Calculated properties

SiF2CH3* → CH3* + SiF2* on the Si-terminated (10-11) surface of hexagonal MoSi2 was studied in harmonic transition-state theory on optB88-vdW//rev-vdW-DF2 (remark: the same calculation in rev-vdW-DF2 missed its lab check on barriers), where its log10 of the forward rate constant in s⁻¹ (200 °C) equals 6.0, its log10 of the forward rate constant in s⁻¹ (300 °C) equals 7.0, its log10 of the forward rate constant in s⁻¹ (400 °C) equals 7.7 and its log10 of the backward rate constant in s⁻¹ (300 °C, per site at unit coverages) equals 4.4. Within harmonic transition-state theory on r2SCAN+rVV10//rev-vdW-DF2, OSiO* → SiO* + O* on Ru(0001) (remark: the same calculation in rev-vdW-DF2 missed its lab check on barriers) is found to have a log10 of the forward rate constant in s⁻¹ (200 °C) of 4.6, a log10 of the forward rate constant in s⁻¹ (300 °C) of 6.2, a log10 of the forward rate constant in s⁻¹ (400 °C) of 7.3 and a log10 of the backward rate constant in s⁻¹ (300 °C, per site at unit coverages) of 4.5. the reaction CHOH* → COH* + H* on Al/Sc-terminated Al3Sc(111) was studied in harmonic transition-state theory on RPBE//rev-vdW-DF2, where its log10 of the forward rate constant in s⁻¹ (200 °C) equals 1.3, its log10 of the forward rate constant in s⁻¹ (300 °C) equals 3.5, its log10 of the forward rate constant in s⁻¹ (400 °C) equals 5.0 and its log10 of the backward rate constant in s⁻¹ (300 °C, per site at unit coverages) equals 8.2. the reaction IrF2* + H* → IrF* + HF* on Ir(211) precovered with 3.7 N per nm² (1.09 nm² cell) was studied in harmonic transition-state theory on rev-vdW-DF2 (remark: this method missed its lab check on clean surfaces' barriers; an adsorbed state may be short-lived), where its log10 of the forward rate constant in s⁻¹ (200 °C, per site at unit coverages) equals 11.2, its log10 of the forward rate constant in s⁻¹ (300 °C, per site at unit coverages) equals 11.5 and its log10 of the forward rate constant in s⁻¹ (400 °C, per site at unit coverages) equals 11.7. Within harmonic transition-state theory on optB88-vdW//rev-vdW-DF2, the reaction MoO(acac)2(OH)* → MoO(acac)2* + OH* on Mo(110) (acac: acetylacetonate) (remark: the same calculation in rev-vdW-DF2 missed its lab check on barriers) is found to have a log10 of the forward rate constant in s⁻¹ (200 °C) of 6.5, a log10 of the forward rate constant in s⁻¹ (300 °C) of 7.7, a log10 of the forward rate constant in s⁻¹ (400 °C) of 8.5 and a log10 of the backward rate constant in s⁻¹ (300 °C, per site at unit coverages) of 1.3. Within harmonic transition-state theory on RPBE//rev-vdW-DF2, the reaction SiH3OCH(CH2N(CH3)2)(CH3)* → SiH2OCH(CH2N(CH3)2)(CH3)* + H* on Cu(111) (remark: it probably has a faster way to split; DFT didn't follow the whole path; the reactant is unbound in this method, so this means little) is found to have a log10 of the forward rate constant in s⁻¹ (200 °C) of 5.6, a log10 of the forward rate constant in s⁻¹ (300 °C) of 6.7 and a log10 of the forward rate constant in s⁻¹ (400 °C) of 7.4. Within harmonic transition-state theory on rev-vdW-DF2, the surface dissociation step CH2OH* + * → CHOH* + H* on Al/Ir-terminated IrAl(110) (remark: this method missed its lab check on barriers) is found to have a log10 of the forward rate constant in s⁻¹ (200 °C) of 7.5, a log10 of the forward rate constant in s⁻¹ (300 °C) of 8.4, a log10 of the forward rate constant in s⁻¹ (400 °C) of 9.0 and a log10 of the backward rate constant in s⁻¹ (300 °C, per site at unit coverages) of 4.1. Within harmonic transition-state theory on r2SCAN+rVV10//rev-vdW-DF2, the reaction HiPr-amd* → iPr-amd* + H* on Al/Co-terminated CoAl(110) (HiPr-amd: N,N'-diisopropylacetamidine, iPr-amd: N,N'-diisopropylacetamidinate) (remark: the same calculation in rev-vdW-DF2 missed its lab check on barriers; the program warned about an electronic state; the slab's lower magnetic state isn't used) is found to have a log10 of the forward rate constant in s⁻¹ (200 °C) of 7.2, a log10 of the forward rate constant in s⁻¹ (300 °C) of 8.2 and a log10 of the forward rate constant in s⁻¹ (400 °C) of 9.0.